First-principles data

cadmium diiodide, nanosheet, isotropic in-plane strain of -3% by SevenNet-0 (machine-learned potential) (remark: without LO-TO splitting) -> highest-frequency Γ mode without LO–TO splitting 127 cm^-1
monoclinic InGa5N6 (space group Cm) by DFT (PBEsol) -> atomic volume 12.0 Å^3/atom
orthorhombic NiAuSn8 (space group C222), +2% (001) biaxial strain by DFT (PBEsol) -> D(E) averaged from about 0.2 eV below to about 0.2 eV above EF 0.437 states/eV per atom, avg. in-plane stress (+ = tension) 2.190 GPa
cubic LiCaSn2 (space group F-43m) by MACE-MPA-0 (machine-learned potential) -> lowest optical phonon frequency at Γ (imaginary shown as negative) 54.61 cm^-1
LiLaIn6 (space group P4/mmm), +2% uniaxial strain along [110] by MACE-MPA-0 (machine-learned potential) (remark: without LO-TO splitting) -> highest-frequency Γ mode without LO–TO splitting 217 cm^-1
Ge4TeSe3 (space group R3m), at 4 GPa by MS2 -> calculated energy band gap 0.00 eV
In4P2AsSb (space group R3m) by GFN1-xTB (tight binding) -> atomic volume 28.6 Å^3/atom
Ag3Al4 (space group Amm2) by DFT (PBE) -> D(E) averaged from about 0.2 eV below to about 0.2 eV above EF 0.315 states/eV per atom
monoclinic GaAl3O6 (space group Cm), ε_[100] = -1%, uniaxial by DFT (PBE) -> atomic volume 10.0 Å^3/atom
monoclinic AgCrZrTe4 (space group P2/m) by r2SCAN meta-GGA (remark: doubtful: it includes the strain energy of another functional's geometry) -> enthalpy of formation -0.59 eV atom⁻¹
rhombohedral lanthanum gallium oxide (space group R-3c), ε_[0001] = +0.75%, uniaxial by DFT (PBE) -> E_strained − E_unstrained 0.533 meV atom⁻¹, applied uniaxial stress (σ > 0 for tension) 1.782 GPa
monoclinic MgCdZn2Te4 (space group Pm) by PET-MAD-S 1.6+D3(BJ) (machine-learned potential) -> Voigt–Reuss–Hill shear modulus 17.49 GPa, VRH Young's modulus 46.25 GPa
orthorhombic MgZnO2 (space group Pmn21) by DFT (PBE) -> lowest optical phonon frequency at Γ (imaginary shown as negative) 111.9 cm^-1, mean electronic dielectric constant ε∞ 3.724, polarization-averaged long-wavelength refractive index 1.930
tetragonal lanthanum orthotantalate (space group P-4m2) by DFT (PBEsol) -> average electron effective mass 0.81 m0
Pt2GeSi (space group P4/mmm) by r2SCAN meta-GGA (remark: doubtful: it includes the strain energy of another functional's geometry) -> enthalpy of formation -0.15 eV atom⁻¹
rhombohedral Li3BiTe3 (space group R3c) by LAK -> enthalpy of formation -0.73 eV atom⁻¹